{"formula": "Hf3Co2Zn3", "sg": "P31m", "case": "Fe substituting for Co, 1 in 6", "xc": "r2SCAN", "density of electronic states g(E) within roughly 0.4 eV on either side of the Fermi level [states/eV per atom]": 0.653}
{"formula": "TaPt2SSe5", "sg": "Cm", "case": "neutral Pt vacancy (next to 1 S and 5 Se), 36-atom cell", "xc": "HISS", "remark": "doubtful: the average over energy may be far from the value at the Fermi level itself, and can even change the other way", "density of electronic states g(E) within roughly 0.4 eV on either side of the Fermi level [states/eV per atom]": 0.124}